Simulation summary

Calculations on CuAl (Pnma) with r²SCAN yield a percent change of axes for 1 percent of volume (a) of 0.74, a percent change of axes for 1 percent of volume (b) of 0.08 and a percent change of axes for 1 percent of volume (c) of 0.18.
Calculations on FeCo3Al4 (P4/mmm) with r²SCAN yield a percent change of axes for 1 percent of volume (a) of 0.28 and a percent change of axes for 1 percent of volume (c) of 0.43.
Calculations on LaGe3 (R-3m) with r²SCAN yield a percent change of axes for 1 percent of volume (a) of 0.30 and a percent change of axes for 1 percent of volume (c) of 0.40.
Calculations on hP12-WB2 (P63/mmc) with r²SCAN yield a percent change of axes for 1 percent of volume (a) of 0.37 and a percent change of axes for 1 percent of volume (c) of 0.25.
With r²SCAN, we obtain for ScFeC2 (P4/nmm) a percent change of axes for 1 percent of volume (a) of 0.34 and a percent change of axes for 1 percent of volume (c) of 0.31.
With r²SCAN, we obtain for monoclinic copper oxyselenite a percent change of axes for 1 percent of volume (a) of 0.16, a percent change of axes for 1 percent of volume (b) of 0.33 and a percent change of axes for 1 percent of volume (c) of 0.43.
Calculations on podlesnoite (BaCa2(CO3)2F2) with r²SCAN yield a percent change of axes for 1 percent of volume (a) of 0.25, a percent change of axes for 1 percent of volume (b) of 0.54 and a percent change of axes for 1 percent of volume (c) of 0.22.
With r2SCAN+U+rVV10, we obtain for Rb3W2Cl9 (P6_3/mmc) a percent change of axes for 1 percent of volume (a) of 0.29 and a percent change of axes for 1 percent of volume (c) of 0.43.
With r²SCAN, we obtain for ZrCu2P2 (P-3m1) a percent change of axes for 1 percent of volume (a) of 0.32 and a percent change of axes for 1 percent of volume (c) of 0.35.
Calculations on monobasic lead sulfate (Pb2O(SO4)) (C2/m) with r²SCAN yield a percent change of axes for 1 percent of volume (a) of 0.20, a percent change of axes for 1 percent of volume (b) of 0.33 and a percent change of axes for 1 percent of volume (c) of 0.35.
With r²SCAN, we obtain for lithium borocarbide (LiBC) (P6_3/mmc) a percent change of axes for 1 percent of volume (a) of 0.18 and a percent change of axes for 1 percent of volume (c) of 0.64.
With r²SCAN, we obtain for GdTa7O19 (P-6c2) a percent change of axes for 1 percent of volume (a) of 0.33 and a percent change of axes for 1 percent of volume (c) of 0.34.
With r²SCAN, we obtain for delafossite AgInO2 (R-3m) a percent change of axes for 1 percent of volume (a) of 0.43 and a percent change of axes for 1 percent of volume (c) of 0.15.
Calculations on gamma-titanium monohydride (P4_2/mmc) with r²SCAN yield a percent change of axes for 1 percent of volume (a) of 0.37 and a percent change of axes for 1 percent of volume (c) of 0.26.
With r²SCAN, we obtain for α-bismuth tantalate a percent change of axes for 1 percent of volume (a) of 0.29, a percent change of axes for 1 percent of volume (b) of 0.35 and a percent change of axes for 1 percent of volume (c) of 0.35.
Calculations on Ti3ZnN (Cmcm) with r²SCAN yield a percent change of axes for 1 percent of volume (a) of 0.26, a percent change of axes for 1 percent of volume (b) of 0.44 and a percent change of axes for 1 percent of volume (c) of 0.30.
Calculations on YPd2Ga (Pnma) with r²SCAN yield a percent change of axes for 1 percent of volume (a) of 0.46, a percent change of axes for 1 percent of volume (b) of 0.16 and a percent change of axes for 1 percent of volume (c) of 0.38.
With r²SCAN, we obtain for DyCo3B2 (P6/mmm) a percent change of axes for 1 percent of volume (a) of 0.32 and a percent change of axes for 1 percent of volume (c) of 0.36.
Calculations on YbCu4Al8 (I4/mmm) with r²SCAN yield a percent change of axes for 1 percent of volume (a) of 0.33 and a percent change of axes for 1 percent of volume (c) of 0.34.
Calculations on DyCo2Si2 (I4/mmm) with r²SCAN yield a percent change of axes for 1 percent of volume (a) of 0.31 and a percent change of axes for 1 percent of volume (c) of 0.38.
Calculations on YbCdPb (P-62m) with r²SCAN yield a percent change of axes for 1 percent of volume (a) of 0.36 and a percent change of axes for 1 percent of volume (c) of 0.29.
Calculations on BiTeO4 (C2) with r²SCAN yield a percent change of axes for 1 percent of volume (a) of 0.21, a percent change of axes for 1 percent of volume (b) of 0.51 and a percent change of axes for 1 percent of volume (c) of 0.26.
Calculations on In4Se3S (P6_3mc) with r2SCAN+rVV10 yield a percent change of axes for 1 percent of volume (a) of 0.18 and a percent change of axes for 1 percent of volume (c) of 0.64.
Calculations on SrAuSi3 (I4mm) with r²SCAN (remark: In frozen waves, with the same functional and other k-points, the mode nearest to the one at 375 cm⁻¹ lies at 356, so that frequency is doubtful) yield a percent change of axes for 1 percent of volume (a) of 0.34 and a percent change of axes for 1 percent of volume (c) of 0.32.